* LuNaP₂O₆ (R3): GAM relative permittivity ε_r (electronic contribution, averaged over directions) 3.659, zero-frequency electronic refractive index (directional average) 1.913
* InAlCdO₄ (Imma): r²SCAN relative permittivity ε_r (electronic contribution, averaged over directions) 3.981, zero-frequency electronic refractive index (directional average) 1.995
* BiYK₂Se₄ (P2/m): r²SCAN+D3(BJ)-ATM relative permittivity ε_r (electronic contribution, averaged over directions) 6.228, zero-frequency electronic refractive index (directional average) 2.496
* ordered ZnSe₀.₈Te₀.₂ (Imm2): PBEsol (remark: doubtful) relative permittivity ε_r (electronic contribution, averaged over directions) 7.865, zero-frequency electronic refractive index (directional average) 2.804
* ordered CsSrP₀.₅As₀.₅ (P4mm): PBEsol (remark: doubtful) relative permittivity ε_r (electronic contribution, averaged over directions) 6.267, κ_l,avg (300 K) 0.868 W/mK, phonon thermal conductivity perpendicular to the c-axis at 300 K 1.015 W/mK, κ_L along the c axis at 300 K 0.574 W/mK, directionally averaged lattice thermal conductivity at 300 K without isotope scattering 0.869 W/mK, zero-frequency electronic refractive index (directional average) 2.503
* BeCd₂S₂Te (I4̄m2): PBEsol (remark: doubtful) relative permittivity ε_r (electronic contribution, averaged over directions) 7.570, zero-frequency electronic refractive index (directional average) 2.751
* orthorhombic BaSi2 (Pnma), -3% uniaxial strain along [010], other dimensions held: PBEsol (remark: doubtful) relative permittivity ε_r (electronic contribution, averaged over directions) 14.90, zero-frequency electronic refractive index (directional average) 3.860
* In₂MgGeN₄ (I4̄2m): PBEsol (remark: doubtful) relative permittivity ε_r (electronic contribution, averaged over directions) 6.939, zero-frequency electronic refractive index (directional average) 2.634